DFT results

1. GaCuTi4N2 in P-6m2, hexagonal: DFT (r2SCAN) distance between the nearest titanium and nitrogen atoms 2.07 Å, distance between the nearest titanium and copper atoms 2.70 Å, distance between the nearest titanium and gallium atoms 2.77 Å
2. Mg3LaP3 in P63/mmc, hexagonal: r²SCAN shifted to the HSE06 gap index of refraction at 589 nm for light polarized perpendicular to the c-axis 3.45, index of refraction along c at a wavelength of 589 nm 3.60
3. RbHgCl2F in P21/m: r²SCAN+rVV10 splitting of the top two valence bands 0.00 eV
4. Ta4Cr2Al3C3 in C2/c: DFT (r2SCAN) distance between the nearest chromium and carbon atoms 2.08 Å, distance between the nearest tantalum and carbon atoms 2.12 Å, distance between the nearest chromium and aluminum atoms 2.73 Å
5. CoMg2O4 in Fd-3m, cubic: r²SCAN+U largest magnetic moment from the spin density integrated over an atomic sphere 3.06 μ_B
6. Al9Co4Y11 in Cmmm, orthorhombic: DFT (r2SCAN) Drude plasma frequency 2.33 eV, root-mean-square Fermi velocity 3.07 ×10⁵ m/s, interconnect figure of merit ρλ 31.1 ×10⁻¹⁶ Ω m², minimum plasma energy ħω_p 1.09 eV, largest principal plasma frequency 3.50 eV, best-axis ρλ 14.9 ×10⁻¹⁶ Ω m²
7. SnBF4 in P21/c, monoclinic: DFT (r2SCAN) solar absorptance of an opaque sample 71 %, VLT (10 nm film) 46 %, energy width ΔE of the hyperbolic window 1.12 eV, mean interband ε″ (800–2500 nm) 6.7
8. Mg5Au3Zn in P63/mcm: DFT (r2SCAN) imaginary dielectric function ε2 (interband only) at 3 eV 5.1, imaginary dielectric function ε2 (interband only) at 5 eV 3.0
9. C4H13Cl2N5O2 in C2/c, monoclinic: r²SCAN+rVV10 K0 17 GPa
10. Au2ZnO4 in I41/amd, tetragonal: DFT (r2SCAN) O quadrupolar coupling constant CQ (absolute value) 9.99 MHz, highest nuclear quadrupole resonance frequency of oxygen 2.99 MHz
11. Ga2NiMg8 in C2/m, monoclinic: DFT (r2SCAN) C44 39.8 GPa, C55 19.3 GPa, C66 24.9 GPa, C15 -9.2 GPa, C25 0.2 GPa, C35 10.7 GPa
12. Ag2TeO3 in P21/c: DFT (r2SCAN) computed dE_g^dir/d ln V 1.61 eV, bulk modulus 36.9 GPa